When Ti at the Al position neighboring H in an interstitial position in AlN (charge +1, spin 1/2, about Cs symmetry, nucleus: Al with 4 N at 1.88 to 1.90 Å, 3.21 Å from the atom with the most spin) is calculated with r²SCAN on HSE06 geometries (remark: this charge is never the stable one), the ²⁷Al quadrupolar coupling constant is -1.56 MHz and the atomic spin population (Voronoi partitioning) is 0.009 electrons.
When C in an interstitial position in Ni2Al3 in P-3m1, no. 164 (most stable site, C taken from diamond) is calculated with RPBE on rescaled r²SCAN geometries (remark: not checked against measurements), the heat of solution without zero-point correction is 2.68 eV.
We ran r²SCAN+rVV10 on the etch step (*Ge)2(*GeH)GeCl + H2O(g) → (*Ge)2GeCl(OH) + *GeH2 (H2O breaking the Ge-Ge dimer bond) on Ge(100)(2×1) with two H atoms per dimer (one on each Ge) (1.28 nm² slab model) and found that its length of the new germanium–oxygen bond in the reaction product is 1.80 Å and its length of the new germanium–hydrogen bond in the reaction product is 1.53 Å.
When O at the N position neighboring the N vacancy in β-Si3N4 in P6_3/m, no. 176 (N sites: CN = 3 to Si, d_avg = 1.73 Å, and CN = 3 to Si, d_avg = 1.74 Å, M = 0 μB (q = +2), 1 μB (q = +1), metastable at q = +1) is calculated with HISS (remark: one charge is never the lowest (negative U); the pair isn't bound at some charges; from an extrapolated curve; such barriers missed their lab check, and real ones can be far lower), the height of the crossing point above the initial-state minimum in the configuration coordinate diagram, electron capture at q = +2 is 1.26 eV.
We ran r²SCAN with semicore states on an O atom (bonded to 3 In and 1 Zn at 1.98 to 2.20 Å) in a-In–Ga–Zn–O with cation ratio In:Ga:Zn = 2:3:1 (quenched sample no. 5, free of defects) (remark: such values missed their lab check; a learned potential made the glass) and found that its ¹⁷O C_Q is -1.97 MHz.
When atomic site-swapping disorder in TiSi in Pnma, no. 62 (Bragg–Williams order parameter 0.50, with 1 for perfect order and 0 for complete disorder, initialized ferromagnetically) is calculated with PBEsol (remark: the lattice partly rebuilt itself on relaxing; a cell changed shape, which a film might not allow; relaxed without spin), the smallest nearest-neighbour separation between silicon atoms is 2.24 Å, the smallest separation between any silicon atom and its nearest titanium neighbour is 2.39 Å and the smallest nearest-neighbour separation between titanium atoms is 2.46 Å.
When In in place of one Ti atom 1.1 Å below the Si/Ti-terminated Ti5Si3(0001) surface is calculated with rev-vdW-DF2 (remark: this method missed its lab check on pure metals), the substitution energy of In for Ti (In referenced to gas-phase InH3 minus 3/2 H2, Ti to solid Ti) is -0.01 eV and the ΔE_seg (this site minus the equivalent site at 3.8 Å depth) is -0.47 eV.
We ran r²SCAN+rVV10 on the reaction CH3* + H* → CH4(g) (recombinative desorption) at two neighbouring top atoms (N-CH3 and N-H) on InN(000-1) with H background coverage around the reaction site (0.75 ML H coverage, 1.30 nm² surface cell) (remark: its electronic state is in doubt; the saddle covers only part of the step) and found that its ZPE correction to Ea is -0.30 eV.
When Y at the Hf position in ferroelectric orthorhombic HfO2 (charge 0, spin 1/2, about C1 symmetry, nucleus: O with 2 Hf at 2.02 to 2.13 Å and 1 Y at 2.43 Å, 2.34 Å from the atom with the most spin) is calculated with HSE06 (remark: a lower, rearranged state exists; the defect's images may have set the spin's place; the electron may be partly the host's own), the smallest-magnitude principal value of the ¹⁷O hyperfine tensor is 16.6 MHz, the ¹⁷O principal hyperfine coupling constant (middle by magnitude) is 17.8 MHz, the largest-magnitude principal value of the ¹⁷O hyperfine tensor is -160 MHz and the core spin-polarisation contribution to A_iso(¹⁷O) is 50.7 MHz.
We ran r²SCAN-D4//ωB97X-D3(BJ) on the gas-phase reaction SiH2(N(CH3)2)(NH2) + NH3 → SiH(N(CH3)2)(NH2)2 + H2 (remark: the same calculation in ωB97M-V missed its lab check on activation energies) and found that its singlet TS enthalpy relative to isolated reactants (T = 298 K) is 115.3 kJ/mol.
When (001)-oriented polar orthorhombic Hf0.5Zr0.5O2 (space group Pca2_1) between short-circuited oxygen-terminated RuO2(100) electrodes (8 cation planes thick, ordered alloy, rutile RuO2 strained to fit the film, abrupt single-domain model, polarization counted from cubic fluorite, with 1/2 H added for each outermost cation at its top interface, polarized toward the top interface) is calculated with RPBE on r²SCAN+rVV10 geometries (remark: the same calculation in HSE06 missed its lab check; an electrode reconstructed; sensitive to spin), the Φn (P pointing away from the interface) is 3.23 eV, the electron injection barrier at the electrode to which the polarization points is 2.00 eV, the φBp at the interface where P points from the electrode into the film is 0.91 eV and the hole Schottky barrier height with polarization pointing toward the interface is 2.14 eV.
When a Cl atom (bonded to Ti of the surface) of the adsorbed product of the step WCl5 → WCl4* + Cl* on bare TiN (100) substrate (coverage = 0.86/nm2) is calculated with r²SCAN ΔSCF on r²SCAN+rVV10 geometries (remark: not checked against measurements; may be in another magnetic state; the product may have lower forms), the Cl 2p3/2 binding energy shift relative to Cl bonded to H in gas-phase HCl (work function of the adsorbate-free surface added) is -6.83 eV, the Cl 2p3/2 BE shift, initial-state part (adsorbate-free surface WF added, reference: Cl bonded to H in gas-phase HCl) is -3.09 eV and the Cl 2p3/2 BE shift due to final-state effects, referenced to Cl bound to H in HCl vapor (WF of the adsorbate-free surface added to the BE) is -3.74 eV.
We ran rev-vdW-DF2 on the surface dissociation step CH2C(C)CH2* + * → CH2C(C)CH* + H* on Al/Ru-terminated RuAl(110) (remark: this method missed its lab check) and found that its forward activation barrier from the adsorbed reactant is 0.67 eV.
When a surface C atom (bonded to H and 3 C; 0.1 Å above the adsorbate-free surface's top heavy atom) beside reacted acetic acid (split into C2H3O2 (on C) and H (on C)) on bare diamond(100), with symmetric dimers (2×1) (coverage = 0.99/nm2) is calculated with PBEsol ΔSCF on r²SCAN+rVV10 geometries (remark: other products may be lower), the C 1s binding energy (referenced to the vacuum level of the adsorbate-free surface, calibrated to one measured line) is 290.33 eV and the EB(C 1s) − EB(substrate C 1s) is -0.73 eV.
We ran r²SCAN on an O atom (bonded to 1 In, 1 Ga and 1 Zn; 2.86 Å from the defect) at an O vacancy (charge +2; the missing O was bonded to 2 In, 1 Ga and 1 Zn; nearest metals In at 2.4 Å, In at 2.5 Å, Ga at 2.6 Å, Zn at 2.9 Å and Zn at 3.0 Å) in a-In–Ga–Zn–O with cation ratio In:Ga:Zn = 3:2:1 (remark: such values missed their lab check; a learned potential made the glass) and found that its ¹⁷O C_Q is 5.07 MHz and its asymmetry ηQ of the quadrupole coupling tensor is 0.43.
When F on O's site next to interstitial H in ZrSiO4 in I41/amd (charge -1, spin 1/2, about C1 symmetry, nucleus: Zr with 7 O at 2.19 to 2.35 Å and 1 F at 2.30 Å, with the most spin) is calculated with DD-PBE0 on HSE06 geometries (remark: not checked against measurements), the quadrupole interaction constant eQV_zz/h for zirconium-91 is -46.0 MHz.